Computed values

wurtzite indium arsenide, Ta on the In site, sublattice concentration 1/18 / DFT (r2SCAN) / a-axis length: 4.310 angstrom / lattice parameter c: 7.080 angstrom / ⟨d_NN⟩ (dopant site, 4-fold coordination): 2.540 angstrom / relative change in volume per atom: -0.001 %